First-principles data

Calculations on tetragonal Co1 Mn3 in P4/nmm, no. 129 with HSE06 hybrid DFT (remark: doubtful: the cell isn't fully relaxed) yield a net moment of 3.70 μB per atom.
With r²SCAN+D3(BJ), we obtain for GeCl3F3Si in C2/m (at 1 GPa) a theoretical smallest direct gap of 5.403 eV.
With PBEsol+D3(BJ), we obtain for triclinic C6H12N2Te4 in P-1, no. 2 a hole mass (harmonic mean over directions) of 0.786 m_e, a shear modulus (Hill average) of 9.51 GPa, a Young's modulus (Hill average) of 24.95 GPa and a Poisson's ratio (Hill average) of 0.311.
Calculations on orthorhombic Au1 C6 F5 in Cmcm, no. 63 with PET-MAD-S 1.6+D3(BJ) (machine-learned potential) yield an energy of formation of -0.69 eV per atom.
In the lab, Ca2MnO4 (I4/mmm) shows an ordered moment of 2 μB (tetragonal, for Mn, 4.2 K). With DFT-LDA, we obtain for Ca2MnO4 in I4/mmm (remark: not the ground state) a density of states within about 0.2 eV of the Fermi level of 0.251 states/eV per atom, a spin polarisation near the Fermi level of 92.09 % and a largest spin moment on one atom of 2.504 μB.
With r2SCAN meta-GGA, we obtain for monoclinic ordered MgS0.5Te0.5 in Cm, no. 8 an energy relative to the I-42d order of 42.37 meV/atom.
Calculations on cubic Fe7 In1 N2 in Fm-3m, no. 225 (biaxial ε∥ = -0.75%, (001) plane) with HISS yield a largest spin moment on one atom of 3.082 μB.
With GGA-PBEsol, we obtain for tetragonal Mn1 Ni4 P3 Y2 in P-4m2, no. 115 a volume of 13.9 Å³ per atom.
With MS1, we obtain for rhombohedral ordered In0.6Al0.4P in R-3m, no. 166 a volume of 18.9 Å³ per atom.
Calculations on trigonal Al2 C2 Ta1 Ti3 in P-3m1, no. 164 (fixed Hf3TaAl2C2 cell) with r2SCAN meta-GGA yield a density of states within about 0.4 eV of the Fermi level of 0.366 states/eV per atom.
With r2SCAN meta-GGA, we obtain for triclinic ordered NiBr0.5Cl1.5 in P1, no. 1 (P1 ordering, 36% unlike pairs) a theoretical band gap of 0.28 eV.
Calculations on CaSiF6 in R-3 (-2% uniaxial strain along [0001]) with SevenNet-l3i5+D3(BJ) (machine-learned potential) (remark: doubtful: this method may have relaxed the cell to another structure than the given one) yield a volume of 15.6 Å³ per atom.